| Formula | Symmetry | System | Theory | Remark | Result |
|---|---|---|---|---|---|
| TaWSe4 | C2/m | sheet, 1 layer | DFT (LDA) | - | electron work function 5.66 eV |
| Zn2SSe | R3m | Bi substituting for S (site 2 of 2), 1 in 8 | DFT (r2SCAN) | doubtful: the moment doesn't fit the electron count, so bands are partly filled on this k-mesh | net spin magnetization integrated over the cell 0.778 Bohr magnetons; highest spin moment of any atom 0.243 Bohr magnetons |
| Li2Zn2AsP | P-4m2 | - | BLYP | - | θ_D^el 400.3 K |
| orthorhombic TiGeSi | No. 22 | Al_Si, 1 of 12 replaced | MACE-MPA-0 (machine-learned potential) | - | energy of substitution 0.17 eV |
| triclinic ordered Si₀.₅Ge₀.₅O₂ | No. 1 | - | HSE06+D3(BJ) | - | calculated band gap 6.29 eV |
| RhO2 | P42/mnm | neutral B interstitial, 24-atom cell, O-rich | AM05 | doubtful: it includes the strain energy of another functional's geometry | defect formation enthalpy ΔH_f -2.42 eV |
| monoclinic SnGeSi₄N₈ | No. 6 | neutral V_N (site 1 of 8), 28-atom simulation cell, with respect to the elemental phases | DFT (LDA) | doubtful: it includes the strain energy of another functional's geometry | defect formation enthalpy ΔH_f 2.86 eV |
| orthorhombic W₂MoSi₆ | No. 21 | Ta_W, 1 of 8 replaced | DFT (LDA) | doubtful: it includes the strain energy of another functional's geometry | energy of substitution -0.58 eV |